First-principles data

crystal; symmetry; case; functional; remark; result
1T-NbTe2; P-3m1, #164; (0001) biaxial strain, ε = -1.5%; LDA; -; "near-Fermi-level density of states (DOS, window half-width ≈ 0.2 eV) 0.675 states/eV per atom; Fermi velocity averaged over the Fermi surface 4.589 10⁵ m/s"
RuCoSi4; R-3m; at 10 GPa; WC; -; near-Fermi-level density of states (DOS, window half-width ≈ 0.2 eV) 0.287 states/eV per atom
HfMoSe4; -; sheet; PBE; -; near-Fermi-level density of states (DOS, window half-width ≈ 0.2 eV) 0.522 states/eV per atom
Sr2PbO3; Immm, #71; -; r²SCAN; -; near-Fermi-level density of states (DOS, window half-width ≈ 0.2 eV) 0.146 states/eV per atom
V2N; P-3m1; -; PBEsol; -; "near-Fermi-level density of states (DOS, window half-width ≈ 0.2 eV) 0.540 states/eV per atom; Fermi velocity averaged over the Fermi surface 4.108 10⁵ m/s"
Pt2LiIn; P4/mmm; on the lattice of Pt2CuIn; r²SCAN; -; "near-Fermi-level density of states (DOS, window half-width ≈ 0.2 eV) 0.289 states/eV per atom; Fermi velocity averaged over the Fermi surface 8.710 10⁵ m/s"
Ga2NAs; Pmn21, #31; -; PBEsol+D3(BJ); -; near-Fermi-level density of states (DOS, window half-width ≈ 0.2 eV) 0.036 states/eV per atom
ordered Cd0.1Zn0.9; Amm2, #38; (001) biaxial strain, ε = -1.5%; r²SCAN; doubtful: the k-mesh, or the interpolation on it, may be too coarse; near-Fermi-level density of states (DOS, window half-width ≈ 0.2 eV) 0.203 states/eV per atom